[GGA-PBEsol] tetragonal CsFI (No. 139): bulk modulus = 19 GPa